Zn$_{3}$CdCaSe$_{5}$ (Imm2, No. 44) by AM05 → electron band mass 0.14 m_0
Ta$_{3}$LiO$_{8}$ (Cm, No. 8) by optB86b-vdW → electron band mass 2.22 m_0
Cs2LiRhF6 (P-3m1) by LDA (remark: doubtful) → electron band mass 6.03 m_0
ordered Ba$_{0.75}$Sr$_{0.25}$Sn$_{2}$ (Pmn2$_{1}$, No. 31) by r2SCAN (remark: doubtful: the gap is so narrow that the bands may be inverted) → electron band mass 0.26 m_0
In$_{2}$Sr$_{2}$Si$_{2}$PN$_{5}$ (P1, No. 1) by PBEsol → electron band mass 0.30 m_0
Al4NPSbAs (I-4) by HSE06 → electron band mass 0.28 m_0
RhZrP (F-43m, No. 216) by PBEsol → electron band mass 0.38 m_0
ordered MgSi$_{0.5}$Ge$_{0.5}$As$_{2}$ (I-4, No. 82) by PBEsol (remark: doubtful) → electron band mass 0.11 m_0
Cd4ZnTe5 (Imm2) by r2SCAN → electron band mass 0.09 m_0
CaBiS2Br (C2/m) by rev-vdW-DF2 → electron band mass 0.38 m_0
AlGa$_{4}$In$_{2}$P$_{7}$ (Imm2, No. 44) by LDA → electron band mass 0.10 m_0
ordered Cs0.5RbK0.5AuBi (Pm) by r2SCAN → electron band mass 0.27 m_0